Within r2SCAN+rVV10 on rescaled PBEsol geometries, the close-packed step edges (alternating A/B) on the (0001) face of ruthenium (Ru) (space group P63/mmc) (vicinal (01-19), 10.5 Å terraces, step height 1 ML, no reconstruction, avg. of 2 alternating steps) (remark: this method missed its lab check) is found to have a ledge formation energy per edge repeat unit of 618 meV and an E_step per unit length of 228.9 meV/Å.

Within DFT-PBEsol, the {100}-microfaceted close-packed step (A step) on the (111) surface of cobalt disilicide (CoSi2) (fluorite structure, unreconstructed, full Si-Co-Si trilayer termination, stoichiometric single-layer step on vicinal (335), terrace width 11.9 Å, second most stable edge in PBEsol at midpoint chemical potentials, lowest-coordinated edge atom 5-fold Si) (remark: the same calculation in r2SCAN+rVV10 missed its lab check) is found to have a ledge formation energy per edge repeat unit of 1210 meV and an E_step per unit length of 322.0 meV/Å.